Simulation summary

| Compound | Symmetry | Case | Functional | Remark | Result |
|---|---|---|---|---|---|
| Ba₂SrNAs | P4/mmm | - | HISS+SOC | - | volume per atom 29.8 A^3/atom |
| Ta2Nb2Pt | Cm | +2.4% uniaxial strain along [010] | r²SCAN | - | volume per atom 17.5 A^3/atom |
| Fe7Al2 | P-3m1 | - | HSE03 | doubtful | volume per atom 12.7 A^3/atom |
| Ca₃Zn | P-6m2 | - | BEEF-vdW | - | bulk modulus 19 GPa |
| BiSBr | P2₁/m | +1.6% biaxial strain in the (100) plane, other dimensions held | rVV10 | - | energy difference ΔE with respect to the unstrained lattice 3.134 meV/atom; mean biaxial stress (tension positive) 0.979 GPa |
| CoPt₃O₆ | Cmmm | - | MS1 | not the ground state | largest local spin magnetic moment μ_spin 2.712 μB |
| HfAlC2 | P4/mmm | +1.2% uniaxial strain along [001] | r²SCAN | - | strain averaged over the two transverse directions -0.263 % |
| Ag₄NiAu | P4/mmm | - | GGA-PBEsol | - | lowest zone-centre optic mode frequency (negative when imaginary) 54.21 cm⁻¹ |